Calculated properties

The recoil ejection of Cl from the surface of Si(100)-(2×1), with one Cl on each dimer atom (kick 25° from the outward normal at a random open azimuth to the Cl atom, which has 1 Cl-Si bond to the surface and is outermost, 1.18 nm² cell at 0 K) was studied in HSE06 on r2SCAN geometries (remark: the same calculation in r2SCAN missed its lab check on differences between elements' cohesive energies), where its frozen-geometry removal energy E_rem of neutral Cl equals 4.06 eV. The recoil ejection of O from the surface of alpha-cristobalite SiO2 (101) (fluorine coverage: 4.9 atoms/nm²) (O bonded to 2 Si atoms of the slab and 1.42 Å lower than the highest atom, initial velocity along the outward normal, 1.63 nm² supercell, T = 0 K) was studied in PBEsol on r2SCAN geometries (remark: not checked against measurements), where its frozen-geometry removal energy E_rem of neutral O equals 9.66 eV.